According to DFT-PBEsol, Bi3O4Cl [P4/mmm] (on the lattice of Bi3O4Br) has a computed band gap of 0.84 eV. When unstrained Bi3O4Cl (phase not stated) is measured, the band gap is 2.8 eV. According to DFT (LDA), FeCs3Se4 [I4/mmm] (remark: not the ground state) has a computed band gap of 0.00 eV. According to DFT-r2SCAN, ZnBe3S3Te [Pm] has a computed band gap of 1.59 eV. At the DFT-PBEsol level, RuPt5 [Cmmm] shows a computed band gap of 0.00 eV. According to DFT-HSE06, Al4Ir6Rh3Ag3 [Cm] has a computed band gap of 0.00 eV. According to PBEsol+DMFT, ZnNi9Sb2 [P4/mmm] has a computed band gap of 0.00 eV. According to DFT (LDA), Pd4Te3SeI8 [Cm] has a computed band gap of 0.00 eV. At the DFT-HSE06 level, CuV [P4/mmm] shows a computed band gap of 0.00 eV. At the optB88-vdW level, In3Ti2Hf3 [Immm] shows a computed band gap of 0.00 eV. According to TPSSh, CuY3O6 [P-1] has a computed band gap of 1.72 eV. According to DFT-HSE06, Sn8S4SeTe3 [C2/m] (-2% uniaxial strain along [001]) has a computed band gap of 0.00 eV. At the DD-r2SCANH level, C8H6BrN3O2 [P-1] (-2.4% biaxial strain in the (001) plane) shows a computed band gap of 5.34 eV. At the DFT-HSE06 level, Cu2TlRbH4 [F-43m] (on the lattice of RbKCu2H4) shows a computed band gap of 2.35 eV. At the HSEsol+SOC level, In2AuCuPd6 [P-1] (-0.8% biaxial strain in the (001) plane) shows a computed band gap of 0.00 eV. According to DFT-HSE06, Rh4As4Te3Se [R3] has a computed band gap of 0.92 eV. According to PBEsol+U, ScCuSe2 [P3m1] has a computed band gap of 0.77 eV. At the DFT-HSE06 level, Al2NbZr3C2 [P3m1] (+2% biaxial strain in the (0001) plane) shows a computed band gap of 0.00 eV. According to DFT (LDA), CrTa2S6 [P-31m] has a computed band gap of 0.00 eV. At the AM05 level, Au2InLuBa2Te6 [C2/m] shows a computed band gap of 0.00 eV. According to DFT-HSE06, InAlCs2C4O12 [P-1] has a computed band gap of 5.70 eV. At the DFT-r2SCAN level, Ge3Si [P2_1/m] shows a computed band gap of 0.26 eV. According to DFT-HSE06, C4MnNS5 [C2/c] (at 2 GPa) has a computed band gap of 1.65 eV. At the MN12-SX level, HgCdMgS3 [C222_1] shows a computed band gap of 2.01 eV. At the BEEF-vdW level, AuNi2ZrHf [Cmmm] (+2% biaxial strain in the (001) plane) shows a computed band gap of 0.00 eV.